First-principles data

Task: estimate the HSEsol result for Ti2Se5S (space group Pm).
Answer: calculated direct band gap 0.752 eV

Task: estimate the PET-OMat-S (machine-learned potential) result for CsMg3ZnBiAs2 (space group Pmm2).
Answer: bulk modulus B0 22 GPa

Task: estimate the GFN1-xTB (tight binding) result for Nb8Re (space group I4/mmm).
Answer: elastic stiffness c44 53.23 GPa, VRH Poisson's ratio 0.307, isotropic aggregate VP 4.143 km s⁻¹, vt (polycrystal) 2.186 km s⁻¹ and θD from the mean sound velocity 275.3 K

Task: estimate the DFT-PBEsol result for BaSe2Mo2O11 (space group Cmc21) (under biaxial strain of +2.25% in the (010) plane).
Answer: maximum first-shell Mo–neighbour separation r_max 2.205 Å and strain perpendicular to the (010) plane -2.708 %

Task: estimate the DFT-PBEsol result for K2Cd (space group P6/mmm).
Answer: softest optical mode frequency at q = 0 (negative if unstable) -40.04 1/cm

Task: estimate the DFT-PBEsol result for SrAgZn (space group P-62m).
Answer: volume per atom 24 A^3/atom

Task: estimate the DFT-r2SCAN result for titanite-type CaGe2O5 (space group C2/c) (under biaxial strain of -2.4% in the (100) plane).
Answer: lattice constant a 6.577 Å, lattice parameter b 8.598 Å, unit-cell edge length c 6.731 Å, density 4.991 g/cc, average nearest-neighbor distance 1.820 Å and d_min(O–first shell) 1.740 Å
As measured, unstrained CaGe2O5 (phase not stated) has a density of 4.86 g/cm³.

Q: What does DFT-HSE06 give for Ag2ScAlS2Te2 (space group C2)?
A: The calculated direct band gap is 2.319 eV.

Q: What does r2SCAN+D3(BJ) give for TiSHCl (space group R3m) (under biaxial strain of -0.8% in the (0001) plane)?
A: The hole conductivity effective mass (directional harmonic mean) is 1.039 m_0, the strain energy is 1.472 meV/atom and the avg. in-plane stress (+ = tension) is -2.057 GPa.

Q: What does PET-OMat-S (machine-learned potential) give for CdIn4P4S (space group R3m) (-1% biaxial strain in the (0001) plane)?
A: The strain energy is 2.104 meV/atom and the avg. in-plane stress (+ = tension) is -1.265 GPa.

Q: What does DFT-PBEsol give for CsRbNaAs (space group P63mc)?
A: The volume per atom is 37 A^3/atom.

Task: estimate the LDA (VWN) result for PtAu4Li4 (space group I4/mmm).
Answer: mean density of states in a window of roughly ±0.2 eV centred on EF 0.245 states/eV per atom

Task: estimate the MACE-MPA-0 (machine-learned potential) result for PuRh2Si2 (space group I4/mmm) (under biaxial strain of +3% in the (100) plane) (remark: not the ground state).
Answer: volume per atom 17 A^3/atom

Q: What does PET-OMat-S (machine-learned potential) give for Cr2AlN (space group P63/mmc)?
A: The elastic stiffness c44 is 94.55 GPa, the VRH Poisson's ratio is 0.262, the isotropic aggregate VP is 6.147 km s⁻¹, the vt (polycrystal) is 3.491 km s⁻¹ and the θD from the mean sound velocity is 519.0 K.

Q: What does rSCAN give for SiGe7 (space group P-4m2) (+1.5% uniaxial strain parallel to [001])?
A: The strain energy is 1.756 meV/atom and the applied uniaxial stress (σ > 0 for tension) is 1.635 GPa.

Q: What does DFT-HSE06 give for Pb4Sn3S6Se (space group Cm) (remark: doubtful: the cell may not be fully relaxed)?
A: The lattice constant a is 14.07 Å, the unit-cell edge length c is 12.63 Å, the d_min(Pb–first shell) is 2.806 Å and the maximum first-shell Pb–neighbour separation r_max is 3.219 Å.

Task: estimate the DFT-PBEsol result for MgCoSn (space group P4/nmm).
Answer: bulk modulus B0 76 GPa

Task: estimate the r2SCAN+D3(BJ) result for Ga7AlTe8 (space group P3m1).
Answer: shear modulus (VRH average) 16.62 GPa, polycrystalline Young's modulus (Hill) 40.90 GPa, elastic stiffness c11 80.25 GPa, elastic stiffness c12 20.39 GPa and elastic stiffness c13 8.11 GPa

Q: What does DFT-HSE06 give for V5Cu (space group P4/mmm)?
A: The mean density of states in a window of roughly ±0.2 eV centred on EF is 0.940 states/eV per atom.

Q: What does DFT-r2SCAN give for Hf2Co6B (space group Fm-3m)?
A: The mean density of states in a window of roughly ±0.2 eV centred on EF is 0.295 states/eV per atom, the degree of spin polarisation around EF is -84.87 % and the largest on-site spin moment is 0.664 μ_B.

Task: estimate the DFT-PBEsol result for VRuNiSi3 (space group R3m).
Answer: volume per atom 14 A^3/atom

Q: What does DFT-PBEsol give for Co2Pd2Cu3 (space group Imm2) (+2% strain along [100], no Poisson relaxation)?
A: The calculated band gap is 0.0 eV.

Q: What does DFT-r2SCAN give for CaLi4P2 (space group Cmmm)?
A: The density is 1.713 g/cc, the average nearest-neighbor distance is 2.509 Å, the lattice constant a is 4.055 Å, the unit-cell edge length c is 4.059 Å and the average first-shell bond length around the Li site is 2.861 Å.

Task: estimate the DFT-r2SCAN result for Ba3Tl2O6 (space group I4/mmm).
Answer: reflectance R at λ = 589 nm 16.43 %, RI at 589 nm 2.241, extinction coefficient k at 589 nm 0.472, RI at 193 nm 2.022 and extinction coefficient k at 193 nm 0.980

Task: estimate the HSE06+D3(BJ) result for C4H5BrN2O (space group P-1) (at 4 gigapascals).
Answer: calculated band gap 4.5 eV

Q: What does DFT-r2SCAN give for CuZnHgBSe4 (space group I-4)?
A: The formation energy from the elements is -0.4 eV/atom.

Task: estimate the mBJ result for Tl2PbZn2S4 (space group C2/m) (on the lattice of Cs2PbZn2S4).
Answer: calculated band gap 2.4 eV

Task: estimate the DFT-r2SCAN result for Mo2IrGe2 (space group P4/mbm) (at the lattice parameters of Ti2IrGe2).
Answer: mean density of states in a window of roughly ±0.2 eV centred on EF 0.945 states/eV per atom

Q: What does DFT (LDA) give for InAl2As3 (space group Imm2) (+2% uniaxial strain parallel to [001])?
A: The hole conductivity effective mass (directional harmonic mean) is 0.168 m_0, the strain energy is 2.046 meV/atom and the applied uniaxial stress (σ > 0 for tension) is 1.403 GPa.

Task: estimate the HSE06+D3(BJ) result for As3SeS2Cl3 (space group P1) (P1 order with 53% unlike pairs) (remark: doubtful: it includes the strain energy of another functional's geometry).
Answer: ΔE relative to the R3 configuration -10.76 meV/atom

Task: estimate the rev-vdW-DF2 result for V2Sn3S6Se4 (space group P3m1) (+1% uniaxial strain along [11-20]) (remark: doubtful: the cells may differ in a second way, such as a distortion that only some of them made, so their differences needn't come from the stated change).
Answer: mean density of states in a window of roughly ±0.4 eV centred on EF 0.410 states/eV per atom

Task: estimate the PET-OMat-S (machine-learned potential) result for Sc3Pd2Hg (space group P4/mmm).
Answer: formation energy from the elements -0.7 eV/atom